Calculated properties

Calculations on Mo2TiSb (space group Ama2) with revTPSS (remark: doubtful: it includes the strain energy of another functional's geometry) yield a formation energy per atom of -0.31 eV/atom.